{"compound": "Ba3Al5", "space_group": "P63/mmc", "method": "r2SCAN", "resistivity at 300 K (a) [μΩ cm]": 140, "resistivity at 300 K (c) [μΩ cm]": 120}
{"compound": "Y5Zr3Ni16As12", "space_group": "P-62m", "method": "PBEsol", "resistivity at 300 K (a) [μΩ cm]": 590, "resistivity at 300 K (c) [μΩ cm]": 80}